[rev-vdW-DF2] NbW2MoS8 (space group P3m1): average DOS within approximately ±0.4 eV of the Fermi level = 0.206 states/eV per atom
[PBE] Ni5Co3Al8 (space group Pmmm), same cell size and shape as Ru5Co3Al8: average DOS within approximately ±0.4 eV of the Fermi level = 0.483 states/eV per atom, degree of spin polarisation around EF = 1.22 %, largest atomic spin magnetic moment = 0.806 μB
[PW91] Lu2Ni12P7 (space group P-6), (0001)-plane biaxial strain: +4.5%: average DOS within approximately ±0.4 eV of the Fermi level = 0.564 states/eV per atom
[PBEsol] TaNbC2 (space group P4/mmm): average DOS within approximately ±0.4 eV of the Fermi level = 0.333 states/eV per atom, total-energy difference E − E(ordered R-3m) = 1.128 meV per atom
[PBE+D3(BJ)] WMoSe2Te2 (space group P2_1/m), +1.6% equibiaxial strain in (001), other strain components zero: average DOS within approximately ±0.4 eV of the Fermi level = 0.318 states/eV per atom, total energy per atom referenced to zero strain = 6.824 meV per atom, mean in-plane normal stress in the tension-positive convention = 2.987 GPa
[revTPSS] HfZrTaN3 (space group P21/m): average DOS within approximately ±0.4 eV of the Fermi level = 0.343 states/eV per atom
[PBE] ZrWB4 (space group P-6m2), +5.4% [1-100]/[0001] shear strain: average DOS within approximately ±0.4 eV of the Fermi level = 0.191 states/eV per atom, total energy per atom referenced to zero strain = 17.43 meV per atom, shear stress τ = 9.757 GPa
[PBE] Ti3VO8 (space group C222) (remark: doubtful): average DOS within approximately ±0.4 eV of the Fermi level = 0.276 states/eV per atom, degree of spin polarisation around EF = 91.45 %